Simulation summary

Within r²SCAN, ZrMg$_{4}$N$_{3}$ (R-3m, #166) is found to have a transparency bandwidth above the lowest plasmon energy of 0.00 eV, a hyperbolic bandwidth of 0.65 eV, a C* value in CIELAB colour space of 26, a CIE 1976 lightness (L*) of 54, an a* (CIE 1976 L*a*b*) of 26 and a b* of 4.
ZrHfCaN$_{3}$ (P3m1, #156) was studied in r²SCAN, where its transparency bandwidth above the lowest plasmon energy equals 0.19 eV, its hyperbolic bandwidth equals 0.44 eV, its C* value in CIELAB colour space equals 17, its CIE 1976 lightness (L*) equals 49, its a* (CIE 1976 L*a*b*) equals 17 and its b* equals 0.0.
Within r²SCAN, Nb$_{2}$Ta$_{4}$Ba$_{5}$CsO$_{18}$ (P4/mmm, #123) is found to have a transparency bandwidth above the lowest plasmon energy of 2.82 eV, a hyperbolic bandwidth of 0.00 eV, a C* value in CIELAB colour space of 73, a CIE 1976 lightness (L*) of 41, an a* (CIE 1976 L*a*b*) of 68 and a b* of 26.
Within r²SCAN, Al$_{6}$PtPd$_{2}$ (P-3m1, #164) is found to have a transparency bandwidth above the lowest plasmon energy of 0.00 eV, a hyperbolic bandwidth of 0.00 eV, a C* value in CIELAB colour space of 27, a CIE 1976 lightness (L*) of 94, an a* (CIE 1976 L*a*b*) of -8 and a b* of 25.
Within r²SCAN, AuCs$_{3}$Br (Ama2, #40) is found to have a transparency bandwidth above the lowest plasmon energy of 0.00 eV, a hyperbolic bandwidth of 0.27 eV, a C* value in CIELAB colour space of 10, a CIE 1976 lightness (L*) of 22, an a* (CIE 1976 L*a*b*) of -2 and a b* of -10.
Sr2TiTaO6 (I4/m) was studied in r²SCAN, where its transparency bandwidth above the lowest plasmon energy equals 2.99 eV, its hyperbolic bandwidth equals 0.00 eV, its C* value in CIELAB colour space equals 16, its CIE 1976 lightness (L*) equals 25, its a* (CIE 1976 L*a*b*) equals -5 and its b* equals -16.
Within r²SCAN, Pt$_{2}$LaO$_{4}$ (P4$_{2}$/mmc, #131) is found to have a transparency bandwidth above the lowest plasmon energy of 0.64 eV, a hyperbolic bandwidth of 1.27 eV, a C* value in CIELAB colour space of 28, a CIE 1976 lightness (L*) of 43, an a* (CIE 1976 L*a*b*) of 24 and a b* of -15.
InBi$_{6}$Ba$_{7}$O$_{21}$ (R-3, #148) was studied in r²SCAN, where its transparency bandwidth above the lowest plasmon energy equals 0.80 eV, its hyperbolic bandwidth equals 0.00 eV, its C* value in CIELAB colour space equals 17, its CIE 1976 lightness (L*) equals 32, its a* (CIE 1976 L*a*b*) equals -5 and its b* equals -16.
Within r²SCAN, Mg9GaO8 (P-3m1) is found to have a transparency bandwidth above the lowest plasmon energy of 0.53 eV, a hyperbolic bandwidth of 0.85 eV, a C* value in CIELAB colour space of 49, a CIE 1976 lightness (L*) of 63, an a* (CIE 1976 L*a*b*) of 12 and a b* of 48.
ZrLiSe$_{2}$ (Fd-3m, #227) was studied in r²SCAN, where its transparency bandwidth above the lowest plasmon energy equals 0.74 eV, its hyperbolic bandwidth equals 0.00 eV, its C* value in CIELAB colour space equals 16, its CIE 1976 lightness (L*) equals 52, its a* (CIE 1976 L*a*b*) equals -10 and its b* equals -12.
Y$_{6}$CaO$_{6}$N$_{2}$ (Fm-3m, #225) was studied in r²SCAN, where its transparency bandwidth above the lowest plasmon energy equals 1.72 eV, its hyperbolic bandwidth equals 0.00 eV, its C* value in CIELAB colour space equals 71, its CIE 1976 lightness (L*) equals 55, its a* (CIE 1976 L*a*b*) equals 25 and its b* equals 67.
Within r2SCAN+rVV10, CuSrAsH (P4/nmm, #129) is found to have a transparency bandwidth above the lowest plasmon energy of 0.38 eV, a hyperbolic bandwidth of 0.31 eV, a C* value in CIELAB colour space of 6, a CIE 1976 lightness (L*) of 53, an a* (CIE 1976 L*a*b*) of -5 and a b* of -2.